First-principles data

Compound  Symmetry  Case  Theory  Elastic strain energy [meV atom⁻¹]  Longitudinal stress in uniaxial tension (+) or compression (−) [GPa]
Mg3Cd2Zn3O8  P3m1  +3% uniaxial strain along [1-100], other dimensions held  MACE-MPA-0 (machine-learned potential)  5.399  4.272